First-principles data

Formula  Space group  Case  Theory  Remark  Result
orthorhombic Y2Pd3PtGe4  C222, no. 21  cadmium at the palladium position (Cd(Pd)) (5-fold site), 1 in 9  r²SCAN  -  density of states within about 0.4 eV of the Fermi level 0.462 states/eV per atom
orthorhombic Ba2CdP2  Cmc2_1, no. 36  -  DFT-LDA  -  calculated smallest direct gap 0.583 eV
tetragonal MgZr2Ti  P4/mmm, no. 123  -  r²SCAN  -  volume 21.6 Å³/atom
monoclinic CaBiS2Cl (100) surface  C2/m, no. 12  6.6 Å film  BEEF-vdW  -  calculated smallest direct gap 1.365 eV
orthorhombic In4P3Sb  Pmm2, no. 25  neutral missing antimony atom (V(Sb)), 32-atom cell  AK13  -  net spin moment of the cell 1 μB; largest spin moment on one atom 0.133 μB
In2GeSTe2  I4mm  (110) surface, 8.9 Å film  PET-OMAD-S (machine-learned potential)  doubtful: the cell's symmetry or starting geometry may have kept it from a lower structure  surface energy 0.23 J/m2
tetragonal FeCoPd2P2  P-4m2, no. 115  -  MACE-MPA-0 (machine-learned potential)  -  volume 12.6 Å³/atom
Nb3B2  P4/mbm  -  HSE  -  density of states within about 0.4 eV of the Fermi level 0.246 states/eV per atom
orthorhombic Pb2SeTe  Pmmn, no. 59  neutral missing tellurium atom (V(Te)), 32-atom cell, from the pure elements  GGA-PBEsol  -  defect formation energy 2.08 eV
tetragonal Pt2AuZn3 (110) surface  P4/mmm, no. 123  6.0 Å film  r²SCAN  -  density of states within about 0.2 eV of the Fermi level 0.360 states/eV per atom
tetragonal ScCo4Al3  P4/mmm, no. 123  neutral missing scandium atom (V(Sc)), 32-atom cell  MS1  -  density of states within about 0.4 eV of the Fermi level 0.263 states/eV per atom
Pt3Ni  R-3m  (11-20) surface, 8.2 Å film  HSE  -  work function 4.83 eV